At the rev-vdW-DF2 level, an ordered monolayer of the carboxylic acid C11H5F17O2 (R-COOH → RCOO* + ½ H2, R = 1H,1H,2H,2H-perfluorodecyl) on clean Au(111) (3.43 molecules per nm², 1 per cell) (remark: without the herringbone reconstruction) shows a number of gauche defects in the chains of 0 per cell, an average number of bonds formed with the substrate of 2 per molecule and an average distance from the adsorbate's O to the surface Au atoms it is bonded to of 2.25 Å. At the rev-vdW-DF2 level, an ordered monolayer of the carboxylic acid C19H38O2 (R-COOH → RCOO* + ½ H2, R = octadecyl) on clean Cu(110) (5.58 molecules per nm², 1 per cell) shows a number of gauche defects in the chains of 0 per cell, an average number of bonds formed with the substrate of 2 per molecule and an average distance from the adsorbate's O to the surface Cu atoms it is bonded to of 1.94 Å. According to rev-vdW-DF2, an ordered monolayer of the phosphonic acid C11H25O4P (R-PO(OH)2 → RPO3H* + H*, R = 11-hydroxyundecyl, H* on a surface anion) on pristine (110) surface of rutile SnO2 (3.11 molecules per nm², 2 per cell) (remark: sensitive to the slab's thickness; a proton has passed between the heads, so the equation gives their average form) has a number of gauche defects in the chains of 0 per cell, an average number of bonds formed with the substrate of 1.5 per molecule and an average distance from the adsorbate's O to the surface Sn atoms it is bonded to of 2.10 Å. At the rev-vdW-DF2 level, an ordered monolayer of the phosphonic acid C11H25O3P (R-PO(OH)2 → RPO3H* + ½ H2, R = undecyl) on clean Al(111) (3.63 molecules per nm², 1 per cell) shows a number of gauche defects in the chains of 0 per cell, an average number of bonds formed with the substrate of 2 per molecule and an average distance from the adsorbate's O to the surface Al atoms it is bonded to of 1.94 Å.